First-principles data

Compound & Symmetry & System & Method & Remark & Result \\
\hline
zincblende SiC & - & As in an interstitial position, net charge: +1, unpaired electrons: 2, free-carrier scattering omitted & r2SCAN + T-matrix and Boltzmann transport & this method missed its lab check on dopants that give free carriers; the defect's scattering is probably a little low; leaves out scattering by the defect's spin or reorientation; may not be converged in the phonon mesh & lattice thermal conductivity at 300 K for a defect concentration of 1 × 10¹⁷ cm⁻³ 500 W/(m K); κ$_{lat}$(300 K) at a defect concentration of 1×10¹⁸ cm⁻³ 464 W/(m K); lattice thermal conductivity at 300 K for a defect concentration of 1 × 10¹⁹ cm⁻³ 336 W/(m K); lattice thermal conductivity (LTC) with 1 × 10^20 defects/cm^3 at T = 300 K 161 W/(m K) \\
hexagonal GaN & - & Sc-on-Ga substitution, neutral defects, 1 × 10²⁰ cm⁻³, directionally averaged & r2SCAN + T-matrix and Boltzmann transport & this method missed its lab check & lattice thermal conductivity κ$_{L}$ at 300 K for a boundary mean free path of 20 nm 19.6 W/(m K); lattice thermal conductivity κ$_{L}$ at 300 K for a boundary mean free path of 100 nm 51.0 W/(m K); lattice thermal conductivity κ$_{L}$ at 300 K for a boundary mean free path of 1000 nm 106 W/(m K) \\
monoclinic HfO$_{2}$ & - & As-on-Hf substitution, -1 charge state, excluding phonon scattering by free carriers, isotropic average & r2SCAN + T-matrix and Boltzmann transport & this method missed its lab check on dopants that give free carriers; the defect's scattering is probably a little low; the host's anharmonic force constants fit less well than usual & lattice thermal conductivity at 300 K for a defect concentration of 1 × 10¹⁷ cm⁻³ 13.0 W/(m K); κ$_{lat}$(300 K) at a defect concentration of 1×10¹⁸ cm⁻³ 13.0 W/(m K); lattice thermal conductivity at 300 K for a defect concentration of 1 × 10¹⁹ cm⁻³ 12.9 W/(m K); lattice thermal conductivity (LTC) with 1 × 10^20 defects/cm^3 at T = 300 K 11.7 W/(m K); lattice thermal conductivity (LTC) with 1 × 10^21 defects/cm^3 at T = 300 K 7.37 W/(m K) \\
diamond-cubic Ge & - & Y on a lattice site, charge state -1, off-center Y, free-carrier scattering neglected & PBEsol (partly with r2SCAN force constants) + T-matrix and Boltzmann transport & the same calculation in r2SCAN missed its lab check on dopants that give free carriers; from a small supercell, whose images affect the defect strongly; the host's gap nearly or wholly closes in this functional; rough, as an atom is too loosely held to be harmonic; rough, as it relaxed to another structure than r2SCAN's; that move may be an artifact of one k-point; rough, as its distortion may be an artifact of one k-point & lattice thermal conductivity at 300 K for a defect concentration of 1 × 10¹⁷ cm⁻³ 49.4 W/(m K); κ$_{lat}$(300 K) at a defect concentration of 1×10¹⁸ cm⁻³ 46.3 W/(m K); lattice thermal conductivity at 300 K for a defect concentration of 1 × 10¹⁹ cm⁻³ 34.6 W/(m K); lattice thermal conductivity (LTC) with 1 × 10^20 defects/cm^3 at T = 300 K 16.0 W/(m K) \\
α-Al$_{2}$O$_{3}$ & - & Ag-on-Al substitution, q = -2, Ag relaxed off-site, no electron–phonon scattering, defect density 1e20 cm⁻³ & PBEsol (partly with r2SCAN force constants) + T-matrix and Boltzmann transport & the same calculation in r2SCAN missed its lab check on dopants that give free carriers; the defect's scattering is probably a little low; may not be converged in the phonon mesh & κ$_{L}$ (⊥ c, 300 K) 24.0 W/(m K); phonon thermal conductivity parallel to the c-axis at T = 300 K 24.4 W/(m K) \\
rhombohedral ZnInGaO$_{4}$ & R3m & Zr-on-In substitution, ordered structure, charge state +1, phonon-carrier scattering neglected, directionally averaged & HSE06 (partly with r2SCAN force constants) + T-matrix and Boltzmann transport & the same calculation in r2SCAN missed its lab check on dopants that give free carriers; the defect's scattering is probably a little low; the change in the bonds probably reaches beyond the atoms calculated; the real, disordered material conducts heat much less well & lattice thermal conductivity at 300 K for a defect concentration of 1 × 10¹⁷ cm⁻³ 25.4 W/(m K); κ$_{lat}$(300 K) at a defect concentration of 1×10¹⁸ cm⁻³ 25.4 W/(m K); lattice thermal conductivity at 300 K for a defect concentration of 1 × 10¹⁹ cm⁻³ 25.1 W/(m K); lattice thermal conductivity (LTC) with 1 × 10^20 defects/cm^3 at T = 300 K 23.5 W/(m K); lattice thermal conductivity (LTC) with 1 × 10^21 defects/cm^3 at T = 300 K 17.4 W/(m K) \\
w-AlN & - & Pd-on-Al substitution, neutral defect with 3 unpaired electrons, concentration 1 × 10²⁰ cm⁻³ & HSE06 (partly with r2SCAN force constants) + T-matrix and Boltzmann transport & the same calculation in r2SCAN missed its lab check; leaves out scattering by the defect's spin or reorientation & κ$_{L}$ (⊥ c, 300 K) 133 W/(m K); phonon thermal conductivity parallel to the c-axis at T = 300 K 136 W/(m K) \\
cubic In$_{2}$O$_{3}$ & - & Na-on-In substitution, In(C2) site, charge q = 0, n$_{def}$ = 1e20 cm⁻³ & r2SCAN + T-matrix and Boltzmann transport & this method missed its lab check & lattice thermal conductivity κ$_{L}$ at 300 K for a boundary mean free path of 20 nm 3.27 W/(m K); lattice thermal conductivity κ$_{L}$ at 300 K for a boundary mean free path of 100 nm 5.13 W/(m K); lattice thermal conductivity κ$_{L}$ at 300 K for a boundary mean free path of 1000 nm 8.37 W/(m K) \\
diamond (C) & - & Se on a lattice site, q = +2, defect density 1×10²⁰ cm⁻³, without phonon-carrier scattering & r2SCAN + T-matrix and Boltzmann transport & this method missed its lab check on dopants that give free carriers & κ$_{lat}$ at 300 K with the defects modeled as pure mass disorder 587 W/(m K); lattice thermal conductivity at 300 K with defect scattering from force-constant changes only 1290 W/(m K) \\
ZB InP & - & O-on-P substitution, q = +1, defect density 1×10²⁰ cm⁻³, without phonon-carrier scattering & PBEsol (partly with r2SCAN force constants) + T-matrix and Boltzmann transport & the same calculation in r2SCAN missed its lab check on dopants that give free carriers; the defect's scattering is probably a little low; the change in the bonds probably reaches beyond the atoms calculated & lattice thermal conductivity at 300 K with defect scattering from force-constant changes only 34.0 W/(m K) \\
beta-Ga$_{2}$O$_{3}$ & - & Cr-on-Ga substitution, octahedral Ga position, charge q = 0, spin moment 3 μ$_{B}$, defect density 1e20 cm⁻³, isotropic average & HSE06 (partly with r2SCAN force constants) + T-matrix and Boltzmann transport & the same calculation in r2SCAN missed its lab check; leaves out scattering by the defect's spin or reorientation & κ$_{lat}$ at 300 K with the defects modeled as pure mass disorder 16.2 W/(m K); lattice thermal conductivity at 300 K with defect scattering from force-constant changes only 16.0 W/(m K) \\
zinc-blende BP & F-43m & Sb on B's site, charge +1, 1 unpaired electron, no free-carrier scattering & PBEsol (partly with r2SCAN force constants) + T-matrix and Boltzmann transport & the same calculation in r2SCAN missed its lab check on dopants that give free carriers; leaves out scattering by the defect's spin or reorientation; rough, as it's largely extrapolated to long waves; from a small supercell, whose images affect the defect strongly & lattice thermal conductivity (LTC) with 1 × 10^21 defects/cm^3 at T = 300 K 35.2 W/(m K) \\
beta-Si3N4 & P63/m & interstitial Mg, charge +2, no free-carrier scattering, averaged over directions & PBEsol (partly with r2SCAN force constants) + T-matrix and Boltzmann transport & the same calculation in r2SCAN missed its lab check on dopants that give free carriers; the defect's scattering is probably a little low; this method makes the pure crystal's conductivity far too high; rough, as an atom is too loosely held to be harmonic & lattice thermal conductivity at 300 K for a defect concentration of 1 × 10¹⁷ cm⁻³ 163 W/(m K); κ$_{lat}$(300 K) at a defect concentration of 1×10¹⁸ cm⁻³ 162 W/(m K); lattice thermal conductivity at 300 K for a defect concentration of 1 × 10¹⁹ cm⁻³ 155 W/(m K); lattice thermal conductivity (LTC) with 1 × 10^20 defects/cm^3 at T = 300 K 117 W/(m K); lattice thermal conductivity (LTC) with 1 × 10^21 defects/cm^3 at T = 300 K 48.3 W/(m K) \\
wurtzite ZnO & P63mc & As on Zn's site, charge +1, no free-carrier scattering, 1e20 defects/cm³ & r2SCAN + T-matrix and Boltzmann transport & this method missed its lab check on dopants that give free carriers; the defect's scattering is probably a little low & κ$_{L}$ (⊥ c, 300 K) 23.4 W/(m K); phonon thermal conductivity parallel to the c-axis at T = 300 K 27.0 W/(m K) \\
periclase (MgO) & - & Li-on-Mg substitution, q = -1, defect density 1×10²⁰ cm⁻³, without phonon-carrier scattering & PBEsol (partly with r2SCAN force constants) + T-matrix and Boltzmann transport & the same calculation in r2SCAN missed its lab check on dopants that give free carriers; the defect's scattering is probably a little low & lattice thermal conductivity at 300 K with defect scattering from force-constant changes only 47.2 W/(m K) \\
zincblende GeSi & - & Cu in an interstitial position, ordered host, 1×10²⁰ defects per cm³ in charge state +1, excluding free-carrier scattering & PBEsol (partly with r2SCAN force constants) + T-matrix and Boltzmann transport & the same calculation in r2SCAN missed its lab check on dopants that give free carriers; the real, disordered material conducts heat much less well & lattice thermal conductivity κ$_{L}$ at 300 K for a boundary mean free path of 20 nm 7.46 W/(m K); lattice thermal conductivity κ$_{L}$ at 300 K for a boundary mean free path of 100 nm 15.0 W/(m K); lattice thermal conductivity κ$_{L}$ at 300 K for a boundary mean free path of 1000 nm 24.8 W/(m K) \\